First-principles data

C12H12N2S2 (P-1) (pressure: 3 GPa) was studied in r2SCAN+rVV10, where its harmonic mean of the directional hole effective masses equals 1.511 m0.